Calculated properties

[PBEsol ΔSCF on r2SCAN+rVV10 geometries] clean a-InGaZnO4 slab, C atom (bonded to O and 2 C, and to O of the surface) of intact adsorbed hexafluoroacetylacetone (enol), adsorbed at an areal density of 0.86/nm² (remark: not checked against measurements; one small patch, and a learned potential made the glass; at best metastable, as a reacted form is lower; a bond of the surface opens): C 1s binding energy shift relative to C bonded to O and 2 C in gas-phase Hhfac (heavy-atom neighbors at 1.31, 1.36 and 1.52 Å) = 0.18 eV
[HSE06 ΔSCF on r2SCAN+rVV10 geometries] hydroxylated monoclinic ZrO2(-111), with 4.5 bridging OH per nm², C atom (in C2H5S; bonded to 2 H, C and S) of the adsorbed product of the step OH* + EtSH → SEt* + H2O, coverage 0.75 per nm² (remark: not checked against measurements; the product may have lower forms): core-level C 1s binding-energy shift (relative to C bonded to 2 H, C and S in gaseous EtSH) = -2.17 eV
[HSE06 ΔSCF on r2SCAN+rVV10 geometries] dehydrated amorphous SiO2 with strained, exposed Si sites and 1.4 free OH/nm², C atom (in C6H10; bonded to 2 C, and to O of the surface) of reacted 3-hexyne (inserted into a surface Si-O bond), adsorbed at an areal density of 0.69/nm² (remark: not checked against measurements; one small patch, and a learned potential made the glass; the surface is metastable, as it has a lower form; other products may be lower): core-level C 1s binding-energy shift (relative to C bonded to 2 C in gaseous hexyne) = 2.15 eV
[r2SCAN ΔSCF on r2SCAN+rVV10 geometries] adsorbate-free In2O3(111) in the bixbyite structure, C atom (in C5H7O2; bonded to O and 2 C; one of 2 alike) of reacted acetylacetone (enol) (split into C5H7O2 (on In) and H (on O)), adsorbed at an areal density of 0.56/nm² (remark: not checked against measurements; other products may be lower; less sure, as electrons probably drifted into a level that the hole pulls down): C 1s XPS chemical shift with respect to the C atom of gaseous acetylacetone that is bonded to O and 2 C and lies 1.31, 1.38 and 1.49 Å from its non-hydrogen neighbours = -0.62 eV, final-state (screening) part of the C 1s shift (relative to C bonded to O and 2 C in gaseous Hacac, 1.31, 1.38 and 1.49 Å from its heavy neighbours) = -1.46 eV
[HSE06 ΔSCF on r2SCAN geometries] 4H-SiC [P63mc], P on Si's site next to interstitial H, 4H polytype, charge 0, on the Si site with 4 C at 1.89 to 1.90 Å, atom: C with 1 P at 1.84 Å and 3 Si at 1.89 to 1.92 Å, 1.8 Å from the defect (remark: such values missed their lab check): ΔEB(C 1s) relative to the same site in the perfect lattice = 0.54 eV, C 1s core-level binding energy shift relative to the average over C sites in the perfect crystal = 0.51 eV
[PBEsol ΔSCF on HSE06 geometries] SiO2 on 4H-SiC(0001) and (000-1), C atom (bonded to 1 H at 1.12 Å and 3 Si at 1.91 to 1.96 Å; bonded to the added H; 0.5 Å into the 4H-SiC from the interface at the C face (000-1) of 4H-SiC) at interstitial H (charge +1; at the interface at the C face (000-1) of 4H-SiC) in a stack (remark: atoms' shifts narrowly missed their lab check; one small model of the interface): EB(C 1s, with defect) − EB(C 1s, same atom without defect) = 1.62 eV, contribution of initial-state effects to the carbon 1s XPS shift compared with the same atom without the defect = 1.65 eV, final-state component of the C 1s CLS vs. the same atom in the defect-free cell = -0.03 eV
[HSE06 ΔSCF on r2SCAN geometries] wurtzite AlN [P6_3mc], B substituting for Al neighboring C substituting for N, charge -1, atom: C with 1 B at 1.63 Å and 3 Al at 1.94 to 1.95 Å, part of the defect (remark: such values missed their lab check): C 1s binding energy minus that of carbon substituting for nitrogen in charge state -1 = 0.49 eV
[r2SCAN ΔSCF on r2SCAN+rVV10 geometries] 0.25 ML O(fcc)/Ir(111)-(2×2), C atom (in C2H5; bonded to 2 H and C, and to Ir of the surface) of reacted ZnEt2 (split into C2H5Zn (on Ir) and C2H5 (on Ir)), adsorbed at an areal density of 0.98/nm² (remark: not checked against measurements; other products may be lower): core-level C 1s binding-energy shift (relative to C bonded to 2 H, C and Zn in gaseous ZnEt2, after adding the adsorbate-free surface's work function) = -1.05 eV, initial-state part of the C 1s shift (relative to C bonded to 2 H, C and Zn in gaseous ZnEt2, after adding the adsorbate-free surface's work function) = 1.72 eV, final-state (screening) part of the C 1s shift (relative to C bonded to 2 H, C and Zn in gaseous ZnEt2, after adding the adsorbate-free surface's work function) = -2.77 eV
[RPBE ΔSCF on r2SCAN+rVV10 geometries] bare Mo(110), C atom (bonded to 3 H and C) of intact adsorbed EtOH, coverage 0.89 per nm² (remark: not checked against measurements): core-level C 1s binding-energy shift (relative to C bonded to 3 H and C in gaseous EtOH, after adding the adsorbate-free surface's work function) = -0.62 eV
[PBEsol ΔSCF on r2SCAN geometries] beta-Si3N4 [P6_3/m], C substituting for Si neighboring P substituting for Si, charge +1, atom: C with 3 N at 1.38 to 1.41 Å, part of the defect (remark: such values missed their lab check): C 1s binding energy minus that of carbon substituting for silicon in charge state 0 = -0.24 eV
[RPBE ΔSCF on r2SCAN+rVV10 geometries] bare (110) face of RuAl, C atom (in C5CrO5; bonded to O and Cr, and to 2 Ru of the surface) of reacted Cr(CO)6 (split into C5CrO5 (on Al and Ru) and CO (on Al and Ru)), adsorbed at an areal density of 1.00/nm² (remark: not checked against measurements; other products may be lower): XPS chemical shift of C 1s vs. C bonded to O and Cr in the free Cr(CO)6 molecule, corrected by adding the adsorbate-free surface's work function = -3.44 eV
[HSE06 ΔSCF on r2SCAN+rVV10 geometries] non-crystalline HfO2 carrying 6.7 OH per nm² of surface, C atom (bonded to 2 H, C and Ga; one of 3 alike) of intact adsorbed GaEt3, adsorbed at an areal density of 0.84/nm² (remark: not checked against measurements; one small patch, and a learned potential made the glass): core-level C 1s binding-energy shift (relative to C bonded to 2 H, C and Ga in gaseous GaEt3) = -2.01 eV
[r2SCAN ΔSCF on r2SCAN+rVV10 geometries] amorphous Al2O3 with 7.2 OH per nm², C atom (in a molecule with no bond to the surface; bonded to H and 2 C; one of 2 alike) of intact adsorbed pyrrole, coverage 0.90 per nm² (remark: not checked against measurements; one small patch, and a learned potential made the glass; the surface is metastable, as it has a lower form; a bond of the surface opens): core-level C 1s binding-energy shift (relative to C bonded to H and 2 C in gaseous pyrrole) = -0.76 eV, initial-state part of the C 1s shift (relative to C bonded to H and 2 C in gaseous pyrrole) = 0.18 eV, final-state (screening) part of the C 1s shift (relative to C bonded to H and 2 C in gaseous pyrrole) = -0.94 eV
[PBEsol ΔSCF on r2SCAN+rVV10 geometries] bare Rh(111), C atom (bonded to 2 H and 2 C; one of 2 alike) of intact adsorbed Ru(EtCp)2, coverage 1.01 per nm² (remark: not checked against measurements; partly dissociated, with a bond stretched by over 18%): core-level C 1s binding-energy shift (relative to C bonded to 2 H and 2 C in gaseous Ru(EtCp)2, after adding the adsorbate-free surface's work function) = -0.28 eV
[PBEsol ΔSCF on r2SCAN+rVV10 geometries] clean W(110) surface, C atom (in C10H10Hf; bonded to H, 2 C and Hf, and to W of the surface) of reacted HfCp2Me2 (split into C10H10Hf (on W) and 2 × CH3 (on W)), adsorbed at an areal density of 0.88/nm² (remark: not checked against measurements; other products may be lower): core-level C 1s binding-energy shift (relative to C bonded to H, 2 C and Hf in gaseous HfCp2Me2, after adding the adsorbate-free surface's work function) = -0.53 eV
[HSE06 ΔSCF on r2SCAN+rVV10 geometries] hydroxylated (001) face of anatase-phase TiO2 bearing 4.7 terminal OH groups per square nanometer, C atom (in C6H19N2Si, which has no bond to the surface; bonded to 3 H and N; C-N 1.49 Å; one of 3 alike) of reacted SiMe2(NMe2)2 (turned into C6H19N2Si (with H from the slab, with no bond to the surface)), adsorbed at an areal density of 0.78/nm² (remark: not checked against measurements; the real surface's full reconstruction is left out; other products may be lower): C 1s BE shift referenced to C attached to 3 H and one N in BDMADMS vapor = 1.04 eV
[PBEsol ΔSCF on r2SCAN+rVV10 geometries] clean Ru(0001) surface, C atom (bonded to 2 H, N and C) of intact adsorbed BuNH2, adsorbed at an areal density of 0.99/nm² (remark: not checked against measurements): core-level C 1s binding-energy shift (relative to C bonded to 2 H, N and C in gaseous BuNH2, after adding the adsorbate-free surface's work function) = -0.32 eV
[RPBE ΔSCF on r2SCAN+rVV10 geometries] bare (100) face of TiN, C atom (in C5H9O2; bonded to 2 O and C) of reacted tBuCOOH (split into C5H9O2 (on Ti) and H (on Ti)), adsorbed at an areal density of 0.86/nm² (remark: not checked against measurements; other products may be lower): core-level C 1s binding-energy shift (relative to C bonded to 2 O and C in gaseous tBuCOOH, after adding the adsorbate-free surface's work function) = -4.43 eV
[PBEsol ΔSCF on r2SCAN+rVV10 geometries] hydroxylated w-ZnO(0001) with a bridging OH coverage of 5.6 nm⁻², C atom (in C2H3O2; bonded to 2 O and C) of reacted acetic acid (split into C2H3O2 (on Zn) and H (on O)), adsorbed at an areal density of 0.92/nm² (remark: not checked against measurements; the slab has an unscreened polarization field; other products may be lower; less sure, as electrons probably drifted into a level that the hole pulls down): ΔEB(C 1s) relative to C coordinated by 2 O and one C in AcOH gas = -3.41 eV
[RPBE ΔSCF on r2SCAN+rVV10 geometries] bare NiSi(010), in the setting Pnma, whose b is the shortest axis, C atom (bonded to 3 H and C; one of 4 alike) of intact adsorbed SiH3(NiPr2), coverage 0.89 per nm² (remark: not checked against measurements; the thin slab distorts; the surface is metastable, as it has a lower form): EB(C 1s) + Φ(adsorbate-free surface) − EB(C 1s, C bonded to 3 H and C in SiH3(NiPr2) gas) = -0.97 eV
[r2SCAN ΔSCF on r2SCAN+rVV10 geometries] bare (110) face of NiAl, C atom (bonded to 3 H and N; one of 4 alike) of intact adsorbed SiH2(NMe2)2, adsorbed at an areal density of 1.08/nm² (remark: not checked against measurements; the hole is probably overscreened in this small cell): core-level C 1s binding-energy shift (relative to C bonded to 3 H and N in gaseous SiH2(NMe2)2, after adding the adsorbate-free surface's work function) = -0.27 eV, final-state (screening) part of the C 1s shift (relative to C bonded to 3 H and N in gaseous SiH2(NMe2)2, after adding the adsorbate-free surface's work function) = -1.75 eV
[HSE06 ΔSCF on r2SCAN+rVV10 geometries] bare Si(100), with buckled dimers (p(2×2)), C atom (bonded to H and 2 C) of intact adsorbed hexafluoroacetylacetone (enol), coverage 0.85 per nm² (remark: not checked against measurements; less sure, as electrons probably drifted into a level that the hole pulls down): C 1s core-level shift relative to C bonded to H and 2 C in gas-phase Hhfac = -2.04 eV
[PBEsol ΔSCF on r2SCAN+rVV10 geometries] bare (110) face of InP, C atom (bonded to 3 H and C) of intact adsorbed EtOH, adsorbed at an areal density of 0.68/nm² (remark: not checked against measurements): core-level C 1s binding-energy shift (relative to C bonded to 3 H and C in gaseous EtOH) = -0.57 eV
[r2SCAN ΔSCF on r2SCAN+rVV10 geometries] bare GaN(10-10), C atom (in C4H12NSi; bonded to 3 H and Si; one of 2 alike) of reacted SiMe3(NMe2) (split into C4H12NSi (on Ga and N) and CH3 (on Ga)), coverage 1.01 per nm² (remark: not checked against measurements; other products may be lower): ΔEB(C 1s) relative to C bound to one Si and 3 H in gaseous (CH3)3SiN(CH3)2 = -0.33 eV, initial-state component of the C 1s chemical shift with respect to C with one Si and 3 H neighbours in N,N-dimethyltrimethylsilylamine vapour = 1.00 eV, electronic relaxation component of the C 1s core-electron binding energy (CEBE) shift from C coordinated by 3 H and one Si in gas-phase N,N-dimethyltrimethylsilylamine = -1.33 eV